{"formula": "Co2Cu5La5", "sg": "C2/m", "xc": "r2SCAN", "average atomic basin volume of lanthanum from Bader analysis [Å³]": 24.3, "average atomic basin volume of cobalt from Bader analysis [Å³]": 18.5, "average atomic basin volume of copper from Bader analysis [Å³]": 22.1}
{"formula": "HfInPt", "sg": "P-62c", "xc": "r2SCAN", "average atomic basin volume of hafnium from Bader analysis [Å³]": 14.4, "average atomic basin volume of platinum from Bader analysis [Å³]": 24.7, "average atomic basin volume of indium from Bader analysis [Å³]": 18.3}
{"formula": "CuLa2O6Rh", "sg": "P-1", "xc": "r2SCAN+U", "average atomic basin volume of lanthanum from Bader analysis [Å³]": 17.4, "average atomic basin volume of copper from Bader analysis [Å³]": 8.7, "average atomic basin volume of rhodium from Bader analysis [Å³]": 10.7, "average atomic basin volume of oxygen from Bader analysis [Å³]": 11.7}
{"formula": "CuFrS3Y", "sg": "Cmcm", "xc": "r2SCAN+rVV10", "average atomic basin volume of francium from Bader analysis [Å³]": 39.9, "average atomic basin volume of yttrium from Bader analysis [Å³]": 14.2, "average atomic basin volume of copper from Bader analysis [Å³]": 13.1, "average atomic basin volume of sulfur from Bader analysis [Å³]": 31.1}
{"formula": "K2O8P2Zr", "sg": "P-3", "xc": "r2SCAN", "average atomic basin volume of potassium from Bader analysis [Å³]": 20.4, "average atomic basin volume of zirconium from Bader analysis [Å³]": 10.0, "average atomic basin volume of phosphorus from Bader analysis [Å³]": 2.8, "average atomic basin volume of oxygen from Bader analysis [Å³]": 17.1}
{"formula": "SrZn", "sg": "Pm-3m", "xc": "r2SCAN", "average atomic basin volume of strontium from Bader analysis [Å³]": 22.1, "average atomic basin volume of zinc from Bader analysis [Å³]": 36.5}
{"formula": "Br4Cl2Cs2Po", "sg": "I4/mmm", "xc": "r2SCAN+rVV10", "average atomic basin volume of cesium from Bader analysis [Å³]": 38.2, "average atomic basin volume of polonium from Bader analysis [Å³]": 19.6, "average atomic basin volume of bromine from Bader analysis [Å³]": 38.0, "average atomic basin volume of chlorine from Bader analysis [Å³]": 33.5}
{"formula": "MgP6Sc5", "sg": "C2/m", "xc": "r2SCAN", "average atomic basin volume of scandium from Bader analysis [Å³]": 10.5, "average atomic basin volume of magnesium from Bader analysis [Å³]": 5.8, "average atomic basin volume of phosphorus from Bader analysis [Å³]": 28.1}
{"formula": "BaAu11Zn", "sg": "C2/m", "xc": "r2SCAN", "average atomic basin volume of barium from Bader analysis [Å³]": 23.5, "average atomic basin volume of gold from Bader analysis [Å³]": 19.8, "average atomic basin volume of zinc from Bader analysis [Å³]": 11.7}
{"formula": "MoNb2Ta4", "sg": "P-1", "xc": "r2SCAN", "average atomic basin volume of tantalum from Bader analysis [Å³]": 17.9, "average atomic basin volume of niobium from Bader analysis [Å³]": 16.8, "average atomic basin volume of molybdenum from Bader analysis [Å³]": 18.4}
{"formula": "Ba2GaSe4", "sg": "P2_1/c", "xc": "r2SCAN+rVV10", "average atomic basin volume of barium from Bader analysis [Å³]": 27.4, "average atomic basin volume of gallium from Bader analysis [Å³]": 14.3, "average atomic basin volume of selenium from Bader analysis [Å³]": 35.9}
{"formula": "Se4SnSrZn", "sg": "Ama2", "xc": "r2SCAN+rVV10", "average atomic basin volume of strontium from Bader analysis [Å³]": 20.1, "average atomic basin volume of zinc from Bader analysis [Å³]": 14.8, "average atomic basin volume of tin from Bader analysis [Å³]": 19.6, "average atomic basin volume of selenium from Bader analysis [Å³]": 34.7}
{"formula": "Bi2CrO6Zn", "sg": "Cm", "xc": "r2SCAN+U", "average atomic basin volume of bismuth from Bader analysis [Å³]": 18.7, "average atomic basin volume of zinc from Bader analysis [Å³]": 9.5, "average atomic basin volume of chromium from Bader analysis [Å³]": 7.0, "average atomic basin volume of oxygen from Bader analysis [Å³]": 12.4}
{"formula": "AgLiS", "sg": "Cmme", "xc": "r2SCAN", "average atomic basin volume of lithium from Bader analysis [Å³]": 3.6, "average atomic basin volume of silver from Bader analysis [Å³]": 22.8, "average atomic basin volume of sulfur from Bader analysis [Å³]": 30.7}
{"formula": "Cs4O3Pb", "sg": "P2_1", "xc": "r2SCAN+rVV10", "average atomic basin volume of cesium from Bader analysis [Å³]": 35.5, "average atomic basin volume of lead from Bader analysis [Å³]": 30.5, "average atomic basin volume of oxygen from Bader analysis [Å³]": 18.5}
{"formula": "Mg6CrVO8", "sg": "P4/mmm", "xc": "r2SCAN+U", "average atomic basin volume of magnesium from Bader analysis [Å³]": 4.5, "average atomic basin volume of chromium from Bader analysis [Å³]": 9.0, "average atomic basin volume of vanadium from Bader analysis [Å³]": 9.4, "average atomic basin volume of oxygen from Bader analysis [Å³]": 13.5}